Calculated properties

With PBEsol, we obtain for NiSe (nickel selenide) [P42/mmc] (-3% uniaxial deformation along [001]) (remark: doubtful: the average over energy may be far from the value at the Fermi level itself, and can even change the other way) a N(E) within ~0.2 eV of E_F of 0.275 states/eV per atom. Calculations on B1 Bi2 In1 [R3m] with LDA yield a N(E) within ~0.2 eV of E_F of 0.485 states/eV per atom and an average Fermi velocity of 6.939 10⁵ m/s. With optB88-vdW, we obtain for Cu3SiTe [Pmmm] a N(E) within ~0.2 eV of E_F of 0.491 states/eV per atom. With GFN1-xTB (tight binding), we obtain for C1 Ge4 Si5 [R3m] (uniaxially strained by +3% along [1-100], zero transverse strain) a N(E) within ~0.2 eV of E_F of 0.042 states/eV per atom. With PBE, we obtain for a sheet of ZrTe2 (+0.5% uniaxial strain along a shortest lattice vector) a N(E) within ~0.2 eV of E_F of 0.295 states/eV per atom, an energy difference ΔE with respect to the unstrained lattice of 0.028 meV atom⁻¹ and a σ_2D (uniaxial, tensile positive) of 0.159 N/m. With PW91, we obtain for Na3ScAs2 [Cmmm] (at 8 GPa) a N(E) within ~0.2 eV of E_F of 0.335 states/eV per atom. Calculations on ZrC (zirconium carbide) [Fm-3m] (keeping the TaC lattice) with LDA yield a N(E) within ~0.2 eV of E_F of 0.134 states/eV per atom. Calculations on the scandium titanium oxide Sc3TiO6 [P-62m] (keeping the Y3TiO6 lattice) with r²SCAN yield a N(E) within ~0.2 eV of E_F of 0.608 states/eV per atom, a near-E_F spin polarization of 52.90 % and a largest single-site spin moment (m_max) of 0.423 μ_B. Calculations on the strontium europium oxide SrEu3O4 [Pm-3m] (keeping the BaEu3O4 lattice) with PBE yield a N(E) within ~0.2 eV of E_F of 0.525 states/eV per atom, a near-E_F spin polarization of 90.20 %, a G_VRH of 51.58 GPa, a VRH-averaged elastic modulus E of 123.3 GPa, an elastic stiffness coefficient c11 of 130.3 GPa and an elastic stiffness coefficient c12 of 35.95 GPa. Calculations on B2 ScPd with PBEsol yield a N(E) within ~0.2 eV of E_F of 0.672 states/eV per atom and an average Fermi velocity of 6.270 10⁵ m/s. Calculations on a sheet of MgCuCl4 with AM05 yield a N(E) within ~0.2 eV of E_F of 0.632 states/eV per atom, a near-E_F spin polarization of -94.91 % and a largest single-site spin moment (m_max) of 0.531 μ_B. With LDA, we obtain for the manganese nickel phosphide MnNiP [P-62m] (under biaxial strain of +2.4% in the (10-10) plane, other dimensions fixed) a N(E) within ~0.2 eV of E_F of 0.680 states/eV per atom, a near-E_F spin polarization of -39.34 % and a largest single-site spin moment (m_max) of 2.701 μ_B.